crystal & symmetry & case & method & remark & result \\
\hline
PtSeO$_{4}$ & Cmcm & - & r2SCAN+rVV10 & - & ΔH$_{f}$ -0.62 eV per atom \\
Nb2BiS6 & C2/m & -1.5% biaxial strain in the (001) plane, other dimensions held & PBEsol & - & DOS near E$_{F}$ (about ±0.2 eV) 0.257 states/eV per atom; E$_{strained}$ − E$_{unstrained}$ 5.504 meV atom⁻¹; average in-plane stress (σ$_{xx}$ + σ$_{yy}$)/2 (tensile > 0) -2.357 GPa \\
Pb$_{3}$ZnSe$_{2}$Te$_{2}$ & Pmm2 & constrained to the Hg$_{3}$ZnSe$_{2}$Te$_{2}$ lattice & HSE06 & - & computed bandgap energy 0.00 eV \\
BiAlO$_{3}$ & P2$_{1}$/m & - & r2SCAN & - & average volume per atom 13.1 Å³/atom \\
MnTiVSe$_{4}$ & Cm & ++−− spin pattern & r2SCAN & doubtful: the run may have ended in a false, metastable or unconverged electronic or spin state & DOS near E$_{F}$ (about ±0.4 eV) 0.643 states/eV per atom; energy difference ΔE with respect to the FM-initialised solution 3.143 meV per Mn atom \\
BaAuPdGe2 & I-4m2 & - & SevenNet-0 (machine-learned potential) & - & ΔH$_{f}$ -0.60 eV per atom \\
ordered SnSe$_{0.5}$Te$_{0.5}$ & - & two-dimensional structure, biaxially strained in plane by +2% & PBEsol & - & ionization energy 4.35 eV \\
Co$_{4}$CuAl$_{5}$ & R-3m & (0001) plane strained biaxially by +3% & v2-sregTM & - & DOS near E$_{F}$ (about ±0.2 eV) 0.628 states/eV per atom \\
MgZnPbMnO$_{6}$ & R3 & - & LDA & doubtful: it includes the strain energy of another functional's geometry & ΔH$_{f}$ -1.84 eV per atom \\
GaBPAs & R3m & - & WC & - & DOS near E$_{F}$ (about ±0.2 eV) 0.051 states/eV per atom \\
In$_{2}$Al$_{5}$P$_{3}$As$_{4}$ & R3m & - & SCAN & - & computed E$_{g}$ (direct) 1.393 eV \\
CrAs$_{2}$ & Pnnm & - & PBEsol & not the ground state; doubtful & average volume per atom 16.7 Å³/atom \\